DFT results

We ran PBEsol on zinc-blende beryllium selenide (biaxially strained by -1% in the (111) plane) and found that its mean electron effective mass is 0.34 m_e. When trigonal mercuric oxide (space group P3_221, trigonal) (uniaxially strained by +2% along [11-20]) is calculated with HSE06+D3 (remark: doubtful), the hole mass (harmonic mean over directions) is 1.607 m_e. When triclinic C38H40Cl6N6O2S2 (space group P-1, triclinic) (at p = 2 GPa) is calculated with rVV10, the lowest optical phonon at the zone centre (negative if imaginary) is 35.37 cm⁻¹. We ran SevenNet-l3i5 (machine-learned potential) on Co4Mn3 (space group R-3m) and found that its formation energy is -0.02 eV/atom. We ran B1WC on orthorhombic ordered In0.2Al0.8P0.8Sb0.2 (space group Imm2, orthorhombic) (lattice fixed to that of InAl4P4As) and found that its calculated smallest direct gap is 1.163 eV. When monoclinic CdGe2O2Cl2 (space group C2/m, monoclinic) (lattice fixed to that of CdSn2O2Cl2) is calculated with r2SCAN+rVV10, the mean distance to the nearest neighbour is 2.177 Å and the mean distance from the Ge site to its 3 nearest neighbours is 2.061 Å. When rhombohedral HfSi6C3Ge4 (space group R3m, rhombohedral) is calculated with PET-MAD-S 1.6 (machine-learned potential), the shear modulus (Hill average) is 19.10 GPa, the Young's modulus (Hill average) is 54.14 GPa, the elastic constant C11 is 169.8 GPa, the elastic constant C12 is 66.66 GPa, the elastic constant C13 is 68.58 GPa and the elastic constant C33 is 243.5 GPa. When monoclinic Sc2V2O7 (space group C2/m, monoclinic) (AFM stacking of FM (110) layers) is calculated with r2SCAN, the net magnetic moment is 0.00 μB/atom. We ran PBEsol on BiO2 (space group C2/c) (+3% biaxial strain in the (100) plane, other dimensions held) and found that its mean electron effective mass is 0.84 m_e. We ran r2SCAN on Ni5CuSb2 (space group R-3m) and found that its formation energy is -0.06 eV/atom. We ran PBEsol+DMFT on trigonal FePbTeO6 (space group P312, trigonal) and found that its largest lasting moment of a d shell in the paramagnet is 2.178 μB and its largest instantaneous moment of a d shell is 2.453 μB. When TbPtBi (space group F-43m) (on the lattice of TbPtSb) is calculated with PBEsol, the calculated band gap is 0.00 eV.